Simulation summary

Formula; Case; Functional; Remark; Result
gas-phase reaction CH3CH2OH + cyclo[NHSiH2NHSiH2] → CH3CH2OSiH2NHSiH2NH2; "second reactant: a molecular model of a silazane ring of two Si; surface modeled: silicon nitride"; ωB97M-V//ωB97X-D3(BJ); "not checked against measurements; a structure keeps a stray imaginary mode"; "ΔH of reaction at 298 K -139.5 kJ mol⁻¹; free enthalpy of reaction ΔrG at 100 °C and 1 bar -85.4 kJ mol⁻¹; free enthalpy of reaction ΔrG at 200 °C and 1 bar -70.0 kJ mol⁻¹; free enthalpy of reaction ΔrG at 300 °C and 1 bar -54.6 kJ mol⁻¹; free enthalpy of reaction ΔrG at 400 °C and 1 bar -39.2 kJ mol⁻¹"
gas-phase reaction RuCp2 + Si(OH)(NH2)3 → Ru(OSi(NH2)3)Cp + CpH; "second reactant: a molecular model of a silanol on nitride; surface modeled: silicon nitride"; ωB97M-V//ωB97X-D3(BJ); "not checked against measurements; the new group bends back onto the metal, which a surface may not allow"; "ΔH of reaction at 298 K 201.1 kJ mol⁻¹; free enthalpy of reaction ΔrG at 100 °C and 1 bar 192.6 kJ mol⁻¹; free enthalpy of reaction ΔrG at 200 °C and 1 bar 191.2 kJ mol⁻¹; free enthalpy of reaction ΔrG at 300 °C and 1 bar 190.0 kJ mol⁻¹; free enthalpy of reaction ΔrG at 400 °C and 1 bar 189.1 kJ mol⁻¹"
gas-phase reaction ZnCl(NEt2) → ZnCl(NHEt) + C2H4; -; CCSD(T)//PBE0-D3(BJ); not checked against measurements; enthalpy change of the reaction at 298 K 84.1 kJ mol⁻¹
gas-phase reaction Al(CH3)F2 → AlF + CH3F; -; PBE0-D3(BJ); not checked against measurements; "molar reaction enthalpy at 298 K 330.3 kJ mol⁻¹; reaction entropy ΔS at T = 298 K and p = 1 bar 123 J/(mol K)"
gas-phase reaction CF3CHO → CF2CO + HF; -; rev-vdW-DF2//PBE0-D3(BJ); not checked against measurements; molar reaction enthalpy at 298 K 172.9 kJ mol⁻¹
the gas-phase reaction GeCl3(NEt2) → GeCl3(NHEt) + C2H4; -; PBE0-D3(BJ); not checked against measurements; "enthalpy change of the reaction at 298 K 88.8 kJ mol⁻¹; reaction entropy ΔSr (298 K, 1 bar) 169 J/(mol K)"
abstraction reaction YCl3 + H → YCl2 + HCl in the gas phase; -; ωB97M-V//ωB97X-D3(BJ); this method missed its lab check on transition metals' reaction enthalpies; "ΔH of reaction at 298 K 85.5 kJ mol⁻¹; free enthalpy of reaction ΔrG at 100 °C and 1 bar 69.6 kJ mol⁻¹; free enthalpy of reaction ΔrG at 200 °C and 1 bar 65.2 kJ mol⁻¹; free enthalpy of reaction ΔrG at 300 °C and 1 bar 60.9 kJ mol⁻¹; free enthalpy of reaction ΔrG at 400 °C and 1 bar 56.8 kJ mol⁻¹"
gas-phase reaction Ge(NEt2)4 → GeH(NEt2)3 + EtN=CHMe; -; ωB97M-V//PBE0-D3(BJ); not checked against measurements; "enthalpy change of the reaction at 298 K 97.4 kJ mol⁻¹; free energy change ΔG for the reaction at 298 K, 1 bar 32 kJ mol⁻¹; free energy change ΔG for the reaction at 500 K, 1 bar -13 kJ mol⁻¹; free energy change ΔG for the reaction at 700 K, 1 bar -57 kJ mol⁻¹"
gas-phase reaction PCl3 + H2O → PCl2(OH) + HCl; -; ωB97M(2)//PBE0-D3(BJ); not checked against measurements; enthalpy change of the reaction at 298 K -27.1 kJ mol⁻¹
the gas-phase reaction Al(acac)I2 → Al(CH3)I2 + CH3C(O)CHCO; acac: acetylacetonate; ωB97M-V//PBE0-D3(BJ); not checked against measurements; molar reaction enthalpy at 298 K 353.4 kJ mol⁻¹
gas-phase reaction Sn(iPr)(NMe2)3 + NH3 → Sn(NH2)(NMe2)3 + C3H8; -; PBE0-D3(BJ); not checked against measurements; "enthalpy change of the reaction at 298 K -18.5 kJ mol⁻¹; reaction entropy ΔSr (298 K, 1 bar) 25 J/(mol K)"
gas-phase reaction AlI3 + HF → AlFI2 + HI; -; r2SCAN-D4//PBE0-D3(BJ); -; enthalpy change of the reaction at 298 K -34.9 kJ mol⁻¹
gas-phase ligand-exchange reaction GeH4 + SiH2Cl2 → GeH3Cl + SiH3Cl; -; CCSD(T)//ωB97X-D3(BJ); not checked against measurements; ΔH of reaction at 298 K 29.3 kJ mol⁻¹
gas-phase reaction SbH2(OEt) → SbH3 + MeCHO; -; PBE0-D3(BJ); not checked against measurements; "enthalpy change of the reaction at 298 K 67.1 kJ mol⁻¹; reaction entropy ΔSr (298 K, 1 bar) 158 J/(mol K)"
the gas-phase ligand exchange Rh(CH2CHCH2)3 + SiH2I2 → Rh(CH2CHCH2)2I + SiH2ICH2CHCH2; -; PW6B95-D3(BJ)//ωB97X-D3(BJ); not checked against measurements; ΔH of reaction at 298 K -17.4 kJ mol⁻¹
gas-phase reaction CH3C(O)NCH2 → CH2NCO + CH3; -; CCSD(T)//PBE0-D3(BJ); -; molar reaction enthalpy at 298 K 296.8 kJ mol⁻¹